At the r2SCAN level, a sheet of NbOS (two layers, turned 180°, O over Nb) (remark: doubtful) shows a workfunction of 6.10 eV.
At the PBE+D3(BJ) level, a 2D slab of vanadium(IV) sulfide (VS2) (bilayer, parallel stacking, S over S) shows a magnetic moment of 0.29 μB per atom.
According to PBEsol, GaInPSb (P3m1) has an E_f of -0.04 eV atom⁻¹.
At the r2SCAN level, TaTiNb2Re4 (P21/m) (2 + 2 superlattice) shows an average nearest-neighbor distance around Ti (CN = 8) of 2.732 Å and an average nearest-neighbor distance around Ta (CN = 8) of 2.753 Å.
At the r²SCAN+D3(BJ) level, a sheet of SnZnTe2 (remark: doubtful) shows an electron affinity of 4.71 eV.
At the r²SCAN+rVV10 level, InAl2N3 (Imm2) (remark: doubtful) shows an orientationally averaged effective hole mass (harmonic average) of 1.305 m_0.
According to WC, Al5W (P6322) (remark: doubtful: it includes the strain energy of another functional's geometry) has an E_f of -0.16 eV atom⁻¹.
According to PBE, TaNbCN (Pmma) (1 + 1 superlattice) has an E_f of -0.85 eV atom⁻¹.
At the SevenNet-0 (machine-learned potential) level, Al2In2ScYN6 (P3m1) (SL with (m, n) = (1, 1)) shows a volume of 11.6 Å³/atom.
At the MACE-MPA-0 (machine-learned potential) level, AlLiPI (P63mc) shows an E_f of -0.22 eV atom⁻¹.
At the rev-vdW-DF2 level, a 2D slab of indium(II) selenide (InSe) (two monolayers in the same orientation, selenium above indium) shows an ionization potential (IP) of 5.86 eV.
At the PW91 level, CdHgS2 (Pmn21) shows an E_f of -0.52 eV atom⁻¹.
According to PBE, wurtzite magnesia (P63mc) has an electron effective mass m* of 0.34 m_0.
According to rev-vdW-DF2, a 2D slab of GaInS2 (bilayer, parallel stacking, S over S) (remark: doubtful) has an ionization potential (IP) of 6.61 eV.
According to optB86b-vdW, a 2D slab of molybdenum(IV) telluride (MoTe2) (bilayer, parallel stacking, Te over Te) has an ionization potential (IP) of 5.05 eV.
At the PBE level, FeCrCN (P3m1) (SL with (m, n) = (2, 2)) shows a computed E_gap of 0.00 eV.
According to PBEsol, PbSnSeTe (P4/mmm) has an E_f of -0.36 eV atom⁻¹.
At the PBE+D3(BJ) level, SnZnO2 (P4mm) (SL with (m, n) = (1, 1)) shows an ω_max(Γ) of the simulation cell of 517.9 1/cm.
At the vdW-DF-cx level, rock-salt hafnium mononitride (Fm-3m) shows a density of electronic states g(E) within roughly 0.4 eV on either side of the Fermi level of 0.296 states/eV per atom.
According to PET-OMAD-S (machine-learned potential), AlWNbC (P63mc) has an incompressibility of 177 GPa.
At the r²SCAN+rVV10 level, Co3Ge2 (P-6m2) shows a density of electronic states g(E) within roughly 0.4 eV on either side of the Fermi level of 0.745 states/eV per atom, a spin polarization around the Fermi energy of -43.25 % and a largest single-site spin moment (m_max) of 1.235 μ_B.
At the LDA level, TiHfGe2Si2 (P2) (SL with (m, n) = (2, 2)) shows a computed E_gap of 0.00 eV.
According to PBEsol, MoWNb (Fmm2) has a computed E_gap of 0.00 eV.
At the PBE level, Cd4SrBaAs4 (P-3m1) (SL with (m, n) = (1, 1)) shows a volume of 27.4 Å³/atom.